{"compound": "Al2SnTe", "space_group": "I-42d", "method": "HSE06+D3", "calculated smallest direct gap [eV]": 1.67, "calculated electronic band gap Eg with SOC included [eV]": 1.41, "ρ [g/cm3]": 4.30, "signed distance to the hull of all other phases (positive above) [meV per atom]": 109}
{"compound": "Bi2Ge3O9", "space_group": "P6_3/m", "method": "DFT-HSE06", "calculated smallest direct gap [eV]": 4.48}
{"compound": "defect chalcopyrite ZnIn2Se4", "method": "DFT-HSE06", "calculated smallest direct gap [eV]": 1.94, "observed": "smallest direct gap = 1.82 eV (thiogallate, 300 K, optical)"}
{"compound": "ZrTa2O7", "space_group": "Pa-3", "method": "DFT-HSE06", "calculated smallest direct gap [eV]": 5.61, "ρ [g/cm3]": 4.75, "signed distance to the hull of all other phases (positive above) [meV per atom]": 80}
{"compound": "Be2TeSe", "space_group": "I-42d", "method": "DFT-HSE06", "calculated smallest direct gap [eV]": 2.93}
{"compound": "V2MoO8", "space_group": "Cmm2", "method": "DFT-HSE06", "calculated smallest direct gap [eV]": 2.61}
{"compound": "Bi2Sn3Te6", "space_group": "R-3m", "method": "HSEsol", "calculated smallest direct gap [eV]": 0.47, "ρ [g/cm3]": 7.19, "signed distance to the hull of all other phases (positive above) [meV per atom]": 0}
{"compound": "Bi2O3", "space_group": "Pccn", "method": "DFT-HSE06", "calculated smallest direct gap [eV]": 3.19, "calculated electronic band gap Eg with SOC included [eV]": 3.11, "ρ [g/cm3]": 8.06, "signed distance to the hull of all other phases (positive above) [meV per atom]": -47, "observed": "Bi2O3 (phase not stated): band gap = 2.8 eV (n-type electrode), density = 9.044 g/cm³ (from fused basic nitrate); Bi2O3 (β, tetragonal, P-421c): band gap = 2.58 eV"}
{"compound": "Sr7W4O19", "space_group": "C2/m", "method": "r2SCANh", "calculated smallest direct gap [eV]": 4.08, "calculated electronic band gap Eg with SOC included [eV]": 4.02, "ρ [g/cm3]": 6.95}
{"compound": "Ca4GeN4", "space_group": "P21/c", "method": "DFT-HSE06", "calculated smallest direct gap [eV]": 2.46}
{"compound": "rhombohedral BiAlO3", "space_group": "R3c", "method": "r2SCAN0", "calculated smallest direct gap [eV]": 5.30, "ρ [g/cm3]": 8.58, "signed distance to the hull of all other phases (positive above) [meV per atom]": 62, "observed": "density = 8.201 g/cm³ (perovskite, from unit-cell volume)"}
{"compound": "Cu2MgGeTe4", "space_group": "I-42m", "method": "DFT-HSE06", "calculated smallest direct gap [eV]": 0.92, "calculated electronic band gap Eg with SOC included [eV]": 0.66}
{"compound": "Ca2ZrO4", "space_group": "Pbca", "method": "DFT-HSE06", "calculated smallest direct gap [eV]": 5.66}
{"compound": "HfSiO4", "space_group": "I4_1/amd", "method": "DFT-HSE06", "calculated smallest direct gap [eV]": 7.71, "calculated electronic band gap Eg with SOC included [eV]": 7.31, "observed": "HfSiO4 (amorphous): band gap = 6.0 eV"}
{"compound": "double perovskite Ba2LuSbO6", "method": "r2SCANh", "calculated smallest direct gap [eV]": 5.43, "ρ [g/cm3]": 7.62, "signed distance to the hull of all other phases (positive above) [meV per atom]": -122}
{"compound": "Ca5VN5", "space_group": "Pbcm", "method": "DFT-HSE06", "calculated smallest direct gap [eV]": 2.83}